{"formula": "Ta4FePt", "sg": "P4/mcc", "xc": "PBEsol", "B0 [GPa]": 243}
{"formula": "TaW₂Mo₈", "sg": "#12", "xc": "EAM (force field)", "B0 [GPa]": 280}
{"formula": "PdGaO2", "sg": "P63/mmc", "xc": "SevenNet-0 (machine-learned potential)", "B0 [GPa]": 170}
{"formula": "GdPt₂Ge₂", "sg": "#129", "xc": "r2SCAN", "B0 [GPa]": 144}
{"formula": "LaAu₄", "sg": "#139", "xc": "PET-OMat-S (machine-learned potential)", "B0 [GPa]": 95}
{"formula": "Sr3AsBi", "sg": "Pmmn", "xc": "PBEsol", "B0 [GPa]": 34}
{"formula": "Sc₂AsPO₆", "sg": "#160", "xc": "LDA", "B0 [GPa]": 99}
{"formula": "NbAl4", "sg": "Cm", "xc": "SevenNet-l3i5 (machine-learned potential)", "B0 [GPa]": 93}